First-principles data

Compound, Space group, System, Theory, Remark, Result, lab value
Ni6NbSi, P-6m2, -, DFT-r2SCAN, -, room-temperature resistivity 18.6 μΩ-cm, -
Zn5CdCaSe7, R3m, -, DFT-r2SCAN, -, E_f -0.96 eV/atom, -
yttrium dialuminide (YAl2), P6/mmm, -, DFT-PBEsol, -, E_f -0.53 eV/atom, YAl2 (Fd-3m): formation enthalpy = -151 kJ/mol (298 K)
Cd2Zn3SSe4, R3m, -, DFT-HSE06, -, computed bandgap energy 1.84 eV, -
SnLa2PbO6, R3, -, HSE06+BSE, -, 589 nm refractive index with excitonic contributions included 2.348, -
AlAu2, I4/mcm, -, HSEsol, doubtful, density of states N(E) averaged over approximately E_F ± 0.2 eV 0.175 states/eV per atom, -
PdMoHf2, Fm-3m, -, PET-OMAD-S (machine-learned potential), -, E_f -0.40 eV/atom, -
ordered Mg0.25Cd0.75S, R3m, -1.5% isotropic strain within the (10-10) plane, DFT-HSE06, -, length of lattice vector c 39.77 Å; theoretical density 4.163 g/cm^3; average nearest-neighbor distance 2.497 Å; minimum first-shell distance around Mg 2.431 Å; d_max from Mg to its first coordination shell 2.489 Å; strain along the (10-10) plane normal 1.578 %, -